the gas-phase dissociation AlCpH2⁺ → AlH2 + Cp⁺
functional: ωB97M-V//ωB97X-D3(BJ)
remark: not checked against measurements
dissociation energy at 0 K: 3.58 eV

gas-phase protolysis Ni(CH2CHCH2)Cp + HI → NiCpI + CH3CHCH2
functional: ωB97X-D3(BJ)
entropy change from separated reactants to the triplet-path TS at 298 K and 1 bar: -98.7 J/(mol K)
ZPE correction to ΔH‡ (triplet surface, relative to separated reactants): -4.5 kJ mol⁻¹

(0001) surface of β-Si$_3$N$_4$ covered by 6.0 NH$_2$ and 6.0 NH per nm², reaction N-Hf(C5H5)(NMe2)2* + NH3 + NH3 → N-Hf(C5H5)(NH2)(NMe2)* + HNMe2 + NH3 (co-reactant's ligand exchange; following N-H* + HfCp(NMe2)3 → N-Hf(C5H5)(NMe2)2* + HNMe2; the grafted Hf is bonded to one NH of the surface), cell cross-section 1.50 nm² parallel to the surface
functional: r²SCAN+rVV10
Bader net atomic charge on the reacting Hf atom, transition state: 2.42 e

gas-phase reaction ZrCl3(NH2) → ZrCl2(NH2) + Cl
functional: PBE0-D3(BJ)
remark: not checked against measurements
enthalpy of bond dissociation at 298 K: 478.2 kJ mol⁻¹
entropy of reaction at 298 K and 1 bar: 120 J/(mol K)

bare amorphous HfO2, etch step *HfF + HF(g) → *HfF-F + H (on 1 O) (HF splitting its H-F bond; once the site has reacted with 1 HF), 1.19 nm² cell
functional: rev-vdW-DF2//r²SCAN+rVV10
remark: not checked against measurements; one patch of a glass that a learned potential made
E$_a$ from the adsorbed state: 0.40 eV
energy of the transition state relative to the isolated reactants: -0.09 eV
backward reaction barrier: 0.22 eV

solid Ni(C7H14NS2)2 (C7H14NS2 has SMILES CCCN(CCC)C(=S)[S-]), molecular crystal, space group P-1, 2 formula units per primitive cell, an ordered model of a disordered crystal
functional: PBE0-D4//rev-vdW-DF2
remark: the same calculation in rev-vdW-DF2 missed its lab check on differences between like compounds
magnitude of the static lattice energy (vibrations neglected): 165.3 kJ mol⁻¹
enthalpy of sublimation at 298 K: 162.0 kJ mol⁻¹
D4 dispersion correction to the static sublimation energy: 177.9 kJ mol⁻¹

a shorted capacitor of tetragonal (P4mm) BaTiO3 (001) between Ir-ended IrAl(001) electrodes, 16 cation planes thick, ending in TiO2 below and BaO above, CsCl-type IrAl strained to fit the film, abrupt single-domain model, polarized toward the top interface, planes counted from the interface that the polarization points away from
functional: r²SCAN+rVV10
remark: not checked against measurements; the electrode is strained by up to 6.2%
average cation Bader charge in cation layer 1: 2.17 e
average cation Bader charge in cation layer 2: 1.57 e
average cation Bader charge in cation layer 3: 2.28 e
average cation Bader charge in cation layer 4: 1.56 e
average cation Bader charge in cation layer 5: 2.28 e
average cation Bader charge in cation layer 6: 1.56 e

dried amorphous SiO2, with strained, exposed Si and 1.4 free OH per nm², reaction [C2H6N]* + MoCl5 → Cl* + [C2H6N]MoCl4 at a full inhibitor layer of (dimethylamino)trimethylsilane (bound by SiMe3(NMe2) → SiC3H9* + C2H6N*; 0.7 per nm²), 1.45 nm² cell, gas at 10 Pa
functional: transition-state theory on optB88-vdW//r²SCAN+rVV10
remark: not checked against measurements; one patch of a glass that a learned potential made; the slab has a lower form; with estimated vibrations
Arrhenius parameter E$_a$ for the rate constant from the adsorbed state at 400 °C: 1.69 eV
lg(k/s⁻¹) for the reaction starting from the adsorbed state, 400 °C: -1.0
log k$_b$ (base 10, backward reaction, s⁻¹) at 400 °C: 2.0
base-10 logarithm of the reactive sticking coefficient, 400 °C: -10.2

clean (110) facet of W, Mo(CO)6 adsorbed on a full inhibitor layer of butylphosphonic acid (bound by BuPO3H2 → PC4H10O3* + ½ H2; 5.4 per nm²), less one molecule per cell,, 10 Pa gas pressure, 1.48 nm² cell
functional: transition-state theory on optB88-vdW//r²SCAN+rVV10
remark: not checked against measurements; the reference layer relaxed to a lower form; with estimated vibrations
common logarithm of the fraction of sites occupied by the intact molecule at equilibrium at 250 °C, disregarding reactions: -6.5

amorphous InGaZnO4, Ga atom (bonded to 5 O; 3.75 Å from the defect) at an O vacancy (charge +2; the missing O was bonded to 1 In, 1 Ga and 1 Zn; nearest metals In at 1.7 Å, Zn at 2.1 Å, Zn at 3.0 Å, Ga at 3.1 Å and Ga at 3.4 Å)
functional: r2SCAN meta-GGA
remark: such values missed their lab check; a learned potential made the glass; includes a lasting rearrangement of the glass
nuclear quadrupole coupling constant C_Q of ⁷¹Ga: -24.8 MHz
asymmetry η$_Q$ of the quadrupole coupling tensor: 0.43

Hf$_6$CoBi$_2$ in P-62m, crystal structure from r2SCAN
functional: HSE06 hybrid DFT
areal ballistic conductance for transport normal to the (0001) plane: 0.723 ×10¹⁵ S/m²
areal ballistic conductance for transport normal to the (10-10) plane: 0.161 ×10¹⁵ S/m²
areal ballistic conductance for transport normal to the (11-20) plane: 0.160 ×10¹⁵ S/m²
areal ballistic conductance for transport normal to the (10-11) plane: 0.643 ×10¹⁵ S/m²

the reactant complex of the gas-phase protolysis Si(CH3)3(N(CH3)2) + HCl → SiCl(CH3)3 + HN(CH3)2, singlet
functional: PW6B95-D3(BJ)//ωB97X-D3(BJ)
remark: not checked against measurements
relative enthalpy ΔH at 298 K (isolated reactants taken as zero): -46.1 kJ mol⁻¹

clean (0001) facet of Ru, reaction Hf(NMe2)4 → C8H23HfN4* + H* (by C-H scission; Hf(NMe2)4 = tetrakis(dimethylamido)hafnium) at a full inhibitor layer of N,N-dimethylaniline (bound by PhNMe2 → C8H10N* + ½ H2; 1.9 per nm²), 10 Pa gas pressure, 1.57 nm² cell
functional: transition-state theory on rev-vdW-DF2//r²SCAN+rVV10
remark: not checked against measurements; the inhibitors move aside, over an unknown barrier; with estimated vibrations
Arrhenius parameter E$_a$ for the rate constant from the adsorbed state at 250 °C: 1.34 eV
lg(k/s⁻¹) for the reaction starting from the adsorbed state, 250 °C: -4.3
log k$_b$ (base 10, backward reaction, s⁻¹) at 250 °C: 8.4
base-10 logarithm of the reactive sticking coefficient, 250 °C: -17.1

gas-phase reaction BH2N(C(CH3)(NCH3))(CH3) → BHN(C(CH3)(NCH3))(CH3) + H
functional: r²SCAN+rVV10//PBE0-D3(BJ)
remark: not checked against measurements
enthalpy of reaction at 298 K: 342.5 kJ mol⁻¹

amorphous In-Ga-Zn oxide (In:Ga:Zn = 1:3:6), O atom (neighbours Zn at 1.86 Å (which has 3 O), Ga at 1.90 Å (4 O), Zn at 1.99 Å (4 O), Zn at 2.07 Å (3 O); 2.73 Å from the defect) at an O vacancy holding one H (charge +1; as H on metal; the missing O was bonded to 1 Ga and 2 Zn; nearest metals Ga at 1.8 Å, Zn at 1.9 Å, Zn at 2.3 Å, Zn at 2.6 Å and Ga at 3.3 Å)
functional: LAK ΔSCF on r²SCAN geometries
remark: not checked against measurements; a learned potential made the glass; without the cell's charged background, about 0.2 eV higher per unit of positive charge
core-electron binding energy shift ΔCEBE of O 1s from the O mean in the defect-free film: 0.86 eV

gas-phase dissociation Si(NMe2)3(OH)⁺ → Si(NMe2)3⁺ + OH
functional: ωB97M-V//ωB97X-D3(BJ)
remark: not checked against measurements
dissociation energy at 0 K: 3.24 eV

a-Al$_2$O$_3$ with a surface OH coverage of 7.2 per nm², reaction O-H* + HfCl4 → O-HfCl3* + HCl at a full inhibitor layer of aniline (bound by aniline + OH* → C6H6N* + H2O; 4.5 per nm²), less one molecule per cell,, 10 Pa gas pressure, 1.11 nm² cell
functional: transition-state theory on r²SCAN+rVV10
remark: not checked against measurements; a higher saddle may lie on the way; from a constrained structure, not a true saddle; one patch of a glass that a learned potential made; the slab has a lower form; with estimated vibrations
lg(r$_{net}$ / s⁻¹) per site, competing pathways excluded, T = 150 °C: 1.6
lg(r$_{net}$ / s⁻¹) per site, competing pathways excluded, T = 250 °C: 3.6
lg(r$_{net}$ / s⁻¹) per site, competing pathways excluded, T = 350 °C: 3.5

ZrSiO$_4$ in I4$_1$/amd, substitutional lanthanum impurity at the zirconium site (La$_{Zr}$), ground-state structure at each charge state q
functional: HSE06 hybrid DFT
remark: the supercell may bias an open shell's anisotropy; not checked against measurements
formation energy change ΔE$_{form}$ of the defect in charge state 0 for a -1.5% hydrostatic change in cell volume: 386 meV
formation energy change ΔE$_{form}$ of the defect in charge state 0 for a +1.5% hydrostatic change in cell volume: -380 meV
strain-induced shift in formation energy under -2% in-plane biaxial strain on (001), charge state q = 0: 620 meV
strain-induced shift in formation energy under +2% in-plane biaxial strain on (001), charge state q = 0: -535 meV
formation enthalpy change of the defect in charge state 0 with uniaxial loading along [100] to -1% strain, preferred orientation: 127 meV
formation enthalpy change of the defect in charge state 0 with uniaxial loading along [100] to +1% strain, preferred orientation: -150 meV

gas-phase reaction HfCpCl3 → HfCl3 + Cp
functional: ωB97M(2)//PBE0-D3(BJ)
remark: not checked against measurements
enthalpy of bond dissociation at 298 K: 450.9 kJ mol⁻¹

gas-phase dissociative electron attachment e⁻ + SeCl(SMe) → SeCl + SMe⁻
functional: B2GP-PLYP-D3(BJ)//ωB97X-D3(BJ)
remark: not checked against measurements
thermochemical threshold E$_{th}$(0 K): 0.68 eV

adsorbed CoH(PF$_3$)$_4$ on CoSi(100) (mixed Co/Si termination, 15.4 Si/nm² preadsorbed), 1.56 nm² of surface per periodic cell
functional: rev-vdW-DF2
remark: the layer is metastable
net Bader charge of the adsorbate: -0.20 e
ΔΦ$_{ads}$: 0.09 eV
highest harmonic vibrational frequency of the adsorbate: 1655 1/cm

cerium-doped ZrO$_2$, monoclinic P21/c polymorph, 6.25% cation-site doping, polar-phase (111) in-plane lattice, ε$_∥$ = +2%, this phase in its lowest-energy epitaxial orientation, single quasirandom Zr$_{30}$Ce$_2$O$_{64}$ supercell
functional: r2SCAN meta-GGA
remark: not checked against measurements
energy relative to the polar orthorhombic Pca2_1 film: -7.7 meV per formula unit

gas-phase reaction SiMe3(OEt) + NH3 → SiMe3(NH2) + EtOH
functional: r²SCAN-D4//PBE0-D3(BJ)
remark: not checked against measurements
enthalpy of reaction at 298 K: 52.8 kJ mol⁻¹

bare monoclinic ZrO2(-111)
functional: r²SCAN+rVV10
remark: a thin slab's edges, which may be those of its other face
valence band edge position vs. vacuum: -6.85 eV
conduction band minimum relative to the vacuum level: -2.74 eV